Calculated properties

Task: estimate the PBEsol result for Ni6SbSe2 (space group I4mm, #107).
Answer: V/N 13.7 Å3/atom

Q: What does rev-vdW-DF2 give for CuSn3O4 (space group P4mm, #99)?
A: The V/N is 16.7 Å3/atom.